La3Fe2Sn4 (space group C2/m) by r2SCAN meta-GGA → shear modulus G 31.2 GPa, elastic modulus (E) 80.6 GPa, negative ratio of transverse to axial strain 0.29, calculated density 6.98 g/cc, bulk modulus 62.4 GPa, universal elastic anisotropy index 1.6
Sr<sub>3</sub>Ir<sub>4</sub>Ge<sub>4</sub> (space group I-43m) by r2SCAN meta-GGA → shear modulus G 49.2 GPa, elastic modulus (E) 130 GPa, negative ratio of transverse to axial strain 0.32, calculated density 9.58 g/cc, bulk modulus 122 GPa, universal elastic anisotropy index 0.05
Ni<sub>7</sub>Ge (space group Fm-3m) by r2SCAN meta-GGA → shear modulus G 95.3 GPa, elastic modulus (E) 248 GPa, negative ratio of transverse to axial strain 0.30, calculated density 9.28 g/cc, bulk modulus 209 GPa, universal elastic anisotropy index 0.66
YMgSn (space group I4/mmm) by r2SCAN meta-GGA → shear modulus G 42.5 GPa, elastic modulus (E) 104 GPa, negative ratio of transverse to axial strain 0.22, calculated density 5.02 g/cc, bulk modulus 61.4 GPa, universal elastic anisotropy index 0.56
BiScRuO<sub>6</sub> (space group P-31c) by r2SCAN meta-GGA → shear modulus G 71.6 GPa, elastic modulus (E) 180 GPa, negative ratio of transverse to axial strain 0.25, calculated density 6.64 g/cc, bulk modulus 116 GPa, universal elastic anisotropy index 0.57
CaMg<sub>3</sub>GeN<sub>4</sub> (space group I4<sub>1</sub>/a) by r2SCAN meta-GGA → shear modulus G 63.1 GPa, elastic modulus (E) 160 GPa, negative ratio of transverse to axial strain 0.27, calculated density 3.52 g/cc, bulk modulus 116 GPa, universal elastic anisotropy index 0.25
CsSmGeSe4 (space group P212121) by r2SCAN+rVV10 → shear modulus G 11.7 GPa, elastic modulus (E) 30.0 GPa, negative ratio of transverse to axial strain 0.29, calculated density 5.15 g/cc, bulk modulus 22.8 GPa, universal elastic anisotropy index 1.6 [observed: density = 5.134 g/cm³ (orthorhombic, X-ray density)]
Sr<sub>3</sub>YCrO<sub>6</sub> (space group R-3c) by r2SCAN+U → shear modulus G 69.4 GPa, elastic modulus (E) 173 GPa, negative ratio of transverse to axial strain 0.25, calculated density 5.34 g/cc, bulk modulus 115 GPa, universal elastic anisotropy index 0.35
LaAgW2O8 (space group P-1) by r2SCAN meta-GGA → shear modulus G 36.2 GPa, elastic modulus (E) 94.3 GPa, negative ratio of transverse to axial strain 0.30, calculated density 7.44 g/cc, bulk modulus 62.2 GPa, universal elastic anisotropy index 2.7
HoNiBi (space group F-43m) by r2SCAN meta-GGA → shear modulus G 57.0 GPa, elastic modulus (E) 141 GPa, negative ratio of transverse to axial strain 0.24, calculated density 10.9 g/cc, bulk modulus 91.0 GPa, universal elastic anisotropy index 0.19
TiRu<sub>4</sub>Ga<sub>3</sub> (space group I4/mmm) by r2SCAN meta-GGA → shear modulus G 108 GPa, elastic modulus (E) 280 GPa, negative ratio of transverse to axial strain 0.30, calculated density 10 g/cc, bulk modulus 230 GPa, universal elastic anisotropy index 0.10
Sc<sub>7</sub>Sn<sub>3</sub> (space group Immm) by r2SCAN meta-GGA → shear modulus G 36.7 GPa, elastic modulus (E) 94.2 GPa, negative ratio of transverse to axial strain 0.28, calculated density 4.87 g/cc, bulk modulus 72.6 GPa, universal elastic anisotropy index 1.0
Ba<sub>2</sub>AgZn<sub>3</sub>Ga<sub>4</sub> (space group P-4m2) by r2SCAN meta-GGA → shear modulus G 28.2 GPa, elastic modulus (E) 71.9 GPa, negative ratio of transverse to axial strain 0.27, calculated density 6.37 g/cc, bulk modulus 52.6 GPa, universal elastic anisotropy index 0.57
YSc<sub>2</sub>GaC (space group P4/mmm) by r2SCAN meta-GGA → shear modulus G 83.0 GPa, elastic modulus (E) 194 GPa, negative ratio of transverse to axial strain 0.17, calculated density 4.43 g/cc, bulk modulus 98.1 GPa, universal elastic anisotropy index 0.10
Y<sub>8</sub>C<sub>3</sub>OS<sub>3</sub> (space group R-3m) by r2SCAN meta-GGA → shear modulus G 74.2 GPa, elastic modulus (E) 180 GPa, negative ratio of transverse to axial strain 0.22, calculated density 4.89 g/cc, bulk modulus 105 GPa, universal elastic anisotropy index 0.24
Y<sub>3</sub>Zn<sub>2</sub>Ga<sub>7</sub> (space group Cmmm) by r2SCAN meta-GGA → shear modulus G 53.4 GPa, elastic modulus (E) 131 GPa, negative ratio of transverse to axial strain 0.23, calculated density 6.40 g/cc, bulk modulus 80.1 GPa, universal elastic anisotropy index 0.08
BaGa2Se2S2 (space group Cccm) by r2SCAN+rVV10 → shear modulus G 18.5 GPa, elastic modulus (E) 47.1 GPa, negative ratio of transverse to axial strain 0.27, calculated density 4.37 g/cc, bulk modulus 33.2 GPa, universal elastic anisotropy index 0.78
La<sub>6</sub>PSe<sub>5</sub> (space group C2/m) by r2SCAN+rVV10 → shear modulus G 38.9 GPa, elastic modulus (E) 99.5 GPa, negative ratio of transverse to axial strain 0.28, calculated density 6.22 g/cc, bulk modulus 75.2 GPa, universal elastic anisotropy index 2.3
NbNiAs<sub>2</sub> (space group Pnma) by r2SCAN meta-GGA → shear modulus G 83.8 GPa, elastic modulus (E) 214 GPa, negative ratio of transverse to axial strain 0.28, calculated density 8.11 g/cc, bulk modulus 158 GPa, universal elastic anisotropy index 0.33
La<sub>2</sub>Pt<sub>3</sub>Ge (space group Pmm2) by r2SCAN meta-GGA → shear modulus G 18.5 GPa, elastic modulus (E) 52.6 GPa, negative ratio of transverse to axial strain 0.42, calculated density 11.4 g/cc, bulk modulus 99.6 GPa, universal elastic anisotropy index 3.8
BaCa<sub>3</sub>Mg<sub>2</sub> (space group P4/mmm) by r2SCAN meta-GGA → shear modulus G 12.0 GPa, elastic modulus (E) 29.5 GPa, negative ratio of transverse to axial strain 0.23, calculated density 2.19 g/cc, bulk modulus 18.5 GPa, universal elastic anisotropy index 0.52
Sc2GeTe4 (space group C2/m) by r2SCAN+rVV10 → shear modulus G 25.0 GPa, elastic modulus (E) 62.8 GPa, negative ratio of transverse to axial strain 0.26, calculated density 5.42 g/cc, bulk modulus 42.8 GPa, universal elastic anisotropy index 0.09
La<sub>5</sub>As<sub>4</sub>S (space group I4/mmm) by r2SCAN+rVV10 → shear modulus G 44.8 GPa, elastic modulus (E) 112 GPa, negative ratio of transverse to axial strain 0.25, calculated density 5.95 g/cc, bulk modulus 74.5 GPa, universal elastic anisotropy index 0.97
GdFe<sub>4</sub>Al<sub>8</sub> (space group I4/mmm) by r2SCAN meta-GGA → shear modulus G 89.1 GPa, elastic modulus (E) 214 GPa, negative ratio of transverse to axial strain 0.20, calculated density 5.19 g/cc, bulk modulus 118 GPa, universal elastic anisotropy index 0.28